With GGA-PBEsol, we obtain for Ti2MnIn in P4/mmm a formation energy per atom of -0.28 eV per atom.